| formula | symmetry | system | theory | remark | result |
|---|---|---|---|---|---|
| MgZnO2 | Pmc21 | Sc on Mg's site, an ordered alloy, with the pure elements as reservoirs | DFT-HSE06 | a hybrid suits this metal reservoir poorly; not checked against measurements | midgap formation energy -2.94 eV; favored charge state for the Fermi level at the gap center 1 e; charge-state +1 formation energy (E_F at the VB maximum) -4.87 eV |
| organosilicate glass (SiCOH) with one methyl group to each Si (modelled as Si22C22O33H66) | - | reaction Si-O + H2 → Si-H + H-O of one molecule with one Si-O bond, at one 1.63 Å bond picked for a low product, with the attacked Si bonded to 3 O and 1 C, and the leaving O to 2 Si at an angle of 135° to the bond, in the product | r2SCAN+rVV10 | the glass is a bond-switching model | attacked-Si Bader charge 3.01 e; partial charge (Bader) on the leaving O -1.48 e; QTAIM charge of the molecule's attacking H atom -0.68 e; Bader charge on the transferred H atom 0.66 e |
| Si(100)-(2×1) passivated with one F per dimer atom (two per dimer) | - | etch step (*Ge)(*Si)(*SiF)SiF + HF(g) → (*Ge)(*Si)SiF2 + *SiHF (HF breaking the Si-Si dimer bond; Ge in place of one of the site's Si neighbours), surface area of 1.18 nm² per cell | r2SCAN+rVV10 | - | ΔZPE of activation from the adsorbed state -0.07 eV; ΔZPE of the transition state relative to the separated reactants -0.02 eV; zero-point energy change upon adsorption prior to reaction 0.06 eV; ΔZPE of reaction (separated reactants → product) 0.04 eV |
| a-Si3N4 with an areal density of 4.3 per nm² for NH2 and 4.3 per nm² for NH | - | bis(tert-butylimido)bis(dimethylamido)molybdenum adsorbed, A = 2.33 nm² per cell | r2SCAN+rVV10 | one patch of a glass that a learned potential made; the slab has a lower form | shift in the slab cell's dipole moment caused by adsorption (positive end towards vacuum counted as positive) -0.17 e Å; vibrational zero-point term in the adsorption energy 0.03 eV; harmonic ΔS of adsorption at 250 °C and 1 bar -213 J/(mol K) |